According to PBEsol+DMFT, B20-type manganese monogermanide has a maximum long-time d-shell magnetic moment in the paramagnetic phase of 1.265 μ_B, a max. d-shell μ_inst of 2.288 μ_B and a quasiparticle mass renormalisation of 2.725.

According to LDA, orthorhombic Ca2GeP2 [Cmc21] has a theoretical occupied-unoccupied gap of 0.076 eV.

According to HISS, a sheet of Cu2CrSe4 [I-42m] (3 layers) has a theoretical VBM–CBM gap of 1.20 eV.

According to PBEsol, rhombohedral intermetallic CoAg3Al3 [R3m] has a magnetic moment per atom of 0.12 μ_B/atom.